| compound | case | method | remark | result |
|---|---|---|---|---|
| amorphous In-Zn oxide (In:Zn = 5:1) | O atom (bonded to 3 In and 1 Zn at 2.07 to 2.29 Å), defect-free, quenched sample 4 | r2SCAN with semicore states | such values missed their lab check; a learned potential made the glass | C_Q(¹⁷O) 2.92 MHz |
| non-crystalline In–Ga–Zn oxide with [In]:[Ga]:[Zn] = 3:1:1 | Ga atom (bonded to 5 O; to 4 O without the defect; 2.74 Å from the defect) at interstitial H (charge -1; as a hydroxyl; nearest metals Ga at 2.5 Å, In at 2.7 Å, Ga at 2.7 Å, In at 2.9 Å and Ga at 3.1 Å) | LAK on r2SCAN geometries | such values missed their lab check; a learned potential made the glass; it may ionize in a larger cell; metals trap two of the electrons, and in HSE06 such forms are almost never as stable as charge +1; includes a lasting rearrangement of the glass | ⁷¹Ga QCC (C_Q) 19.5 MHz |
| the gas-phase dissociative ionization e⁻ + Mo(MeCp)(NO) → Mo(MeCp)⁺ + NO + 2 e⁻ | - | CCSD(T)//ωB97X-D3(BJ) | not checked against measurements; some of this molecule's thresholds have a large triples correction; a ground state's spin is unsure; spin-contaminated | thermochemical reaction threshold ΔE(0 K) 9.23 eV |
| isolated Au adatom at a close-packed step edge of Al(100) | - | transition-state theory on r2SCAN+rVV10 | this method missed its lab check on barriers | per-path rate constant for adatom hopping on the terrace at 25 °C 0.0069 s⁻¹; per-path rate constant for adatom hopping on the terrace at 100 °C 5.8 s⁻¹; per-path rate constant for adatom hopping on the terrace at 250 °C 13000 s⁻¹; per-path rate constant for adatom hopping on the terrace at 400 °C 910000 s⁻¹ |
| amorphous In-Zn-O with In:Zn = 1:1 | hydroxyl's H at interstitial H (charge +1) | DFT-r2SCAN | such values missed their lab check, which had only other elements; a learned potential made the glass; some sites aren't minima in HSE06; some sites include a lasting rearrangement of the glass | ²H quadrupole coupling e²qQ/h (C_Q), average magnitude over the 6 sites with the H-bearing O bonded to 1 In and 2 Zn 0.234 MHz; average absolute quadrupolar coupling constant C_Q of H-2, 4 sites with its O bonded to 3 Zn 0.202 MHz |
| SiHOC(CF3)(CHC(CF3)(O))* → SiOC(CF3)(CHC(CF3)(O))* + H* on Rh(100) | - | harmonic transition-state theory on r2SCAN+rVV10//rev-vdW-DF2 | the same calculation in rev-vdW-DF2 missed its lab check on barriers; further bonds break past the saddle | log10(k_1/s⁻¹), forward step, T = 200 °C 6.8; log10(k_1/s⁻¹), forward step, T = 300 °C 7.9; log10(k_1/s⁻¹), forward step, T = 400 °C 8.7; log10(k_rev/s⁻¹) at 300 °C, per site at unit coverages 5.1 |
| germanium (100)-(2×1) with a single chlorine on each dimer atom | etch step Br(g) → Br (on the site's own Ge), with none of the surface's bonds parted (the first reaction of Br• near the Ge-Ge dimer bond of (*Ge)2(*GeCl)GeCl), 1.28 nm² cell | rev-vdW-DF2//r2SCAN+rVV10 | not checked against measurements; its electronic state is in doubt; without the halogen atom's spin-orbit coupling | reaction energy relative to the separated reactants -1.21 eV |
| zinc blende BeO with Zn on 33.3% of the cation sites | stress-free, one quasi-random Be32Zn16O48 cell | r2SCAN+rVV10 | - | Be effective coordination number 3.9; mean bond length around Be 1.668 Å; Zn effective coordination number 4.0; mean bond length around Zn 1.931 Å; O effective coordination number 3.4; mean bond length around O 1.706 Å |